At the r2SCAN+rVV10 level, a (011)-oriented Ga2 Ge1 Na2 S6 surface (Fdd2) shows a surface formation energy of 0.5 J m⁻².
At the DFT-r2SCAN level, a (20-1)-oriented Fe3 Mn2 surface (C2/c) shows a surface formation energy of 2.0 J m⁻².
At the DFT-r2SCAN level, a (10-13)-oriented Hf1 Ta2 surface (P6$_3$/mmc) shows a surface formation energy of 2.2 J m⁻².
According to DFT-r2SCAN, a (021)-oriented Ag3 Ba3 In1 surface (Cmcm) has a surface formation energy of 0.5 J m⁻².
At the r2SCAN+U level, a (001)-oriented Ca1 Mn1 O4 Sn1 surface (Imma) shows a surface formation energy of 1.0 J m⁻².
At the DFT-r2SCAN level, the (001) surface of Sr9Cu2Zn4O14 (C2/m) shows a surface formation energy of 0.9 J m⁻².
According to DFT-r2SCAN, a (321)-oriented Ir4 Mg3 Ta1 surface (Im-3m) has a surface formation energy of 2.5 J m⁻².
According to DFT-r2SCAN, the (02-1) surface of Cu5Au4Al (P-1) has a surface formation energy of 1.1 J m⁻².